Computed values

Crystal; Space group; System; Functional; Remark; Result
SrZnSi; P63/mmc, hexagonal; -; rev-vdW-DF2; without LO-TO splitting; highest optical phonon frequency at Γ 281 cm-1
ordered In0.4Al0.6As0.4Sb0.6; R3m, rhombohedral; (0001)-plane biaxial strain: -4.5%; DFT-r2SCAN; without LO-TO splitting; highest optical phonon frequency at Γ 377 cm-1
LiSrAs; P4/nmm, tetragonal; -; DFT-PBEsol; doubtful; static dielectric constant κ 19.6
YAuAgIn; F-43m; -; DFT-r2SCAN; -; calculated band-gap energy 0.00 eV